Calculated properties

Crystal  Space group  Case  Theory  Remark  Computed band gap [eV]
Mg2FeGa3S8  Imm2  -  DFT (r2SCAN)  -  0.86
YAlH3F9  R3  -  hybrid DFT (HSE06)  -  10.00
CsLaRhH5  P4/nmm  -  hybrid DFT (HSE06)  -  0.34
LaMoBO6  P21  -  hybrid DFT (HSE06)  -  5.56
Rb2GeTeO6  P-31c  -  hybrid DFT (HSE06)  -  4.64
RbPrO2  Cmcm  permittivity: PBEsol  an optimally tuned hybrid with PBEsol's permittivity  4f levels left out  4.82
MgAl2Te4  R-3m  -  HSEsol  -  1.40
NaH2BS3O12  C2  -  DD-r²SCANH  -  11.77